Simulation summary

formula; symmetry; theory; volume [Å³/atom]
V5ReRu4; P4/mmm; rev-vdW-DF2; 13.4